Simulation summary

Compound; Space group; Theory; Result
trigonal CCrHf₂N₂; P3̄m1; DFT-r2SCAN; "shear modulus μ 191 GPa; elastic modulus (E) 458 GPa"
CrO(AsO4); P4/n; r2SCAN+U; volume 12.2 Å³/atom